Calculated properties

BiCuSeO(100) surface (space group P4/nmm, no. 129), 3.9 Å slab; PW91; IP: 3.67 eV